Calculated properties

When a neutral Hf interstitial in YHfZr2 (P3m1) (48-atom cell, from the pure elements) is calculated with PET-OMat-S (machine-learned potential), the formation enthalpy is 2.77 eV. When a neutral arsenic-on-antimony antisite in ordered InSb0.75As0.25 (#215) (32-atom cell, from the pure elements) is calculated with PW91 (remark: doubtful: it includes the strain energy of another functional's geometry), the formation enthalpy is -0.18 eV. We ran SevenNet-0+D3(BJ) (machine-learned potential) on a neutral selenium-on-sulfur antisite (site 2 of 4) in ordered GaSe0.5S0.5 (#156) (48-atom cell, from the pure elements) and found that its formation enthalpy is 0.25 eV. When a neutral Sn vacancy in alpha-SnO (P4/nmm) (32-atom cell, O-rich) is calculated with LDA, the formation enthalpy is -0.81 eV. When a neutral Pt vacancy (next to 3 S and 3 Te) in Pt2S3Te (P3m1) (24-atom cell, from the pure elements) is calculated with vdW-DF-C09 (remark: doubtful: it includes the strain energy of another functional's geometry), the formation enthalpy is 1.99 eV. When a neutral silicon-on-tin antisite in ordered Sn0.125Si0.875 (#38) (32-atom cell, Sn-rich) is calculated with r²SCAN, the formation enthalpy is -0.84 eV. When a neutral vacancy on the sulfur sublattice in niobium disulfide (NbS2) (#194) (24-atom cell, S-rich) is calculated with optB88-vdW (remark: doubtful: it includes the strain energy of another functional's geometry), the formation enthalpy is 2.73 eV. When the neutral oxygen interstitial in 2H-tungsten diselenide (24-atom cell, W-rich) is calculated with PBE+D3(BJ), the formation enthalpy is -0.06 eV. When a neutral vacancy on the phosphorus sublattice in niobium phosphide (NbP) (#109) (under +1% of biaxial strain in the (001) plane, 36-atom cell, P-rich) is calculated with SevenNet-0 (machine-learned potential), the formation enthalpy is 2.90 eV. We ran SCC-DFTB (tight binding) on a neutral vacancy (site 1 of 2) in 4H-silver (#194) (36-atom cell, from the pure elements) and found that its formation enthalpy is 1.31 eV. We ran PBE on the neutral boron interstitial in Cu2H (#12) (36-atom cell, H-rich) and found that its formation enthalpy is 1.93 eV. When a neutral Pd-on-P antisite in Pd5InP (P4/mmm) (28-atom cell, from the pure elements) is calculated with PBE, the formation enthalpy is 3.90 eV. We ran BLYP on a neutral O interstitial in beta-Si3N4 (P63/m) (28-atom cell, N-rich) (remark: doubtful: it includes the strain energy of another functional's geometry) and found that its formation enthalpy is 1.80 eV. We ran LDA on a neutral vacancy on the zirconium sublattice in PtZrSSe3 (#156) (24-atom cell, from the pure elements) (remark: doubtful: it includes the strain energy of another functional's geometry) and found that its formation enthalpy is 7.03 eV. We ran PBE on a neutral vacancy on the silicon sublattice in GeSi2N4 (#122) (28-atom cell, from the pure elements) and found that its formation enthalpy is 10.22 eV. We ran r²SCAN on a neutral tantalum-on-tungsten antisite in W2TaC3 (#187) (24-atom cell, from the pure elements) and found that its formation enthalpy is 0.01 eV. When a neutral O interstitial in BaSrTi2O6 (Cm) (30-atom cell, from the pure elements) is calculated with MACE-MPA-0+D3(BJ) (machine-learned potential), the formation enthalpy is 1.58 eV. When a neutral germanium-on-silicon antisite (4-fold site) in Si2CGe (#186) (32-atom cell, from the pure elements) is calculated with PBE, the formation enthalpy is 0.57 eV. When a neutral vacancy on the germanium sublattice (site 1 of 2) in YLaGeO5 (#7) (32-atom cell, from the pure elements) is calculated with PET-OMat-S (machine-learned potential), the formation enthalpy is 8.67 eV. We ran LDA on a neutral vacancy on the silicon sublattice (site 3 of 4) in ordered Ge0.3Si0.7 (#5) (40-atom cell, Ge-rich) (remark: doubtful: it includes the strain energy of another functional's geometry) and found that its formation enthalpy is 3.64 eV. When a neutral arsenic-on-indium antisite (site 1 of 2) in ordered In0.5Ga0.25Al0.25As (#160) (32-atom cell, from the pure elements) is calculated with r²SCAN (remark: doubtful), the formation enthalpy is 1.97 eV. When a neutral C vacancy (site 1 of 4) in TiSi3C4 (R3m) (32-atom cell, from the pure elements) is calculated with PET-OMat-S (machine-learned potential), the formation enthalpy is 1.61 eV. We ran r²SCAN on a neutral N interstitial in Ti5Ge3 (P63/mcm) (32-atom cell, Ge-rich) and found that its formation enthalpy is -3.99 eV. When a neutral vacancy on the gallium sublattice (site 3 of 3) in ordered In0.25Ga0.75P0.75As0.25 (#1) (32-atom cell, from the pure elements) is calculated with r²SCAN, the formation enthalpy is 4.63 eV.